Calculated properties

Within DD-PBE0 on HSE06 geometries, a complex of Ga-site B and a vacancy on the Ga sublattice (B_Ga–V_Ga) in zinc-blende GaAs (charge -1, spin 1, about Cs symmetry, nucleus: As with 4 Ga at 2.45 to 2.48 Å, 4.07 Å from the atom with the most spin, mean of 2 alike) is found to have a CQ(⁷⁵As) of 11.7 MHz and a Voronoi spin population of the atom of 0.042 electrons.